RuRhAlSi (space group F-43m, #216)
functional: HISS
density of states within about 0.4 eV of the Fermi level: 0.201 states/eV per atom